{"formula": "BiSnAs3S7", "sg": "Cm, #8", "xc": "HSE06", "remark": "doubtful: it includes the strain energy of another functional's geometry", "enthalpy of mixing ΔH_mix from the Cm end members SnBi4S7 and SnAs4S7 [meV per atom]": 23.89}